crystal & case & theory & result \\
\hline
fifth transition state in the aqueous cleavage of the Zr-O bond of Zr(OH)3-OZr(OH)3 (a cluster model of ZrO2) by HF2⁻ & 3 further explicit waters, etchant at 1 mol/L, a path on which the metal first binds the new group; at this point: Zr-O breaks & B3LYP-D4/C-PCM & Zr-O distance (bond to the leaving group) 3.472 Å; magnitude of the imaginary frequency 62 cm-1 \\
third transition state in the aqueous cleavage of the Zr-O bond of Zr(OH)3-OSi(OH)3 (a cluster model of a silicate of Zr) by H3PO4 & 3 further explicit waters, etchant at 1 mol/L, a path on which the metal first binds the new group; at this point: Zr-O breaks & B3LYP-D4/C-PCM & Zr-O distance (bond to the leaving group) 3.181 Å; magnitude of the imaginary frequency 92 cm-1 \\
the fourth intermediate in the aqueous cleavage of the Zr-O bond of Zr(OH)3-OZr(OH)3 (a cluster model of ZrO2) by HO2⁻ (keeping its O-O bond) & 3 further explicit waters, etchant at 1 mol/L, a path on which the metal first binds the new group; at this point: with the bond whole and a new group other than water on the metal & B3LYP-D4/C-PCM & Zr-O distance (bond to the leaving group) 2.226 Å \\
gaseous ZrOI⁺ & singlet, cation of: iodooxozirconium & ωB97X-D3(BJ) & Zr-O distance 1.683 Å; Zr-I distance 2.604 Å; I-Zr-O angle 108 degrees \\
gaseous Zr(OH)⁻ & triplet, anion of: hydroxozirconium & ωB97X-D3(BJ) & Zr-O distance 1.991 Å \\
the first transition state in the aqueous cleavage of the Zr-O bond of Zr(OH)3-OZr(OH)3 (a cluster model of ZrO2) by HBr & 3 further explicit waters, etchant at 1 mol/L, its parts already together, a path on which the metal first binds the new group; at this point: Zr-Br forms & B3LYP-D4/C-PCM & Zr-O distance (bond to the leaving group) 2.100 Å; magnitude of the imaginary frequency 44 cm-1; Zr-Br distance (forming bond) 3.780 Å; angle between the forming bond and the bond to the leaving group 56 degrees \\
the fourth transition state in the aqueous cleavage of the Zr-O bond of Zr(OH)3-OZr(OH)3 (a cluster model of ZrO2) by HF2⁻ & 3 further explicit waters, etchant at 1 mol/L, a path on which the metal first binds the new group; at this point: 2 H transfers & B3LYP-D4/C-PCM & Zr-O distance (bond to the leaving group) 2.372 Å; magnitude of the imaginary frequency 642 cm-1 \\
second transition state in the aqueous cleavage of the Zr-O bond of Zr(OH)3-OZr(OH)3 (a cluster model of ZrO2) by H2O2 (keeping its O-O bond) & 3 further explicit waters, etchant at 1 mol/L, a path on which the metal first binds the new group; at this point: H transfer & B3LYP-D4/C-PCM & Zr-O distance (bond to the leaving group) 1.939 Å; magnitude of the imaginary frequency 612 cm-1 \\
the third transition state in the aqueous cleavage of the Zr-O bond of Zr(OH)3-OZr(OH)3 (a cluster model of ZrO2) by HF2⁻ with NH4⁺ & 3 further explicit waters, etchant at 1 mol/L, its parts already together, a path on which the metal first binds the new group; at this point: Zr-F forms & B3LYP-D4/C-PCM & Zr-O distance (bond to the leaving group) 2.150 Å; magnitude of the imaginary frequency 100 cm-1; Zr-F distance (forming bond) 3.075 Å; angle between the forming bond and the bond to the leaving group 74 degrees \\
gaseous ZrOF & name: fluorooxozirconium & ωB97X-D3(BJ) & Zr-O distance 1.724 Å; Zr-F distance 1.920 Å; F-Zr-O angle 110 degrees \\
gaseous ZrOCl2⁻ & doublet, anion of: dichlorooxozirconium & ωB97X-D3(BJ) & Zr-O distance 1.764 Å; Zr-Cl distance (center to ligand) 2.469 Å; Cl-Zr-Cl angle 128 degrees; Cl-Zr-O angle 116 degrees \\
gaseous ZrOF⁺ & singlet, cation of: fluorooxozirconium & ωB97X-D3(BJ) & Zr-O distance 1.682 Å; Zr-F distance 1.865 Å; F-Zr-O angle 107 degrees \\
gaseous Zr(OMe)2⁺ & doublet, cation of: dimethoxozirconium & ωB97X-D3(BJ) & Zr-O distance (center to ligand) 1.845 Å; O-Zr-O angle 111 degrees \\
second transition state in the aqueous cleavage of the Zr-O bond of Zr(OH)3-OSi(OH)3 (a cluster model of a silicate of Zr) by F⁻ & 3 further explicit waters, etchant at 1 mol/L, a path on which the metal first binds the new group; at this point: 2 H transfers & B3LYP-D4/C-PCM & Zr-O distance (bond to the leaving group) 2.280 Å; magnitude of the imaginary frequency 949 cm-1 \\
gaseous ZrOCl2 & name: dichlorooxozirconium & ωB97X-D3(BJ) & Zr-O distance 1.720 Å; Zr-Cl distance (center to ligand) 2.378 Å; Cl-Zr-Cl angle 127 degrees; Cl-Zr-O angle 115 degrees \\
gaseous ZrOF2⁻ & doublet, anion of: difluorooxozirconium & ωB97X-D3(BJ) & Zr-O distance 1.775 Å; Zr-F distance (center to ligand) 1.990 Å; F-Zr-F angle 114 degrees; F-Zr-O angle 112 degrees \\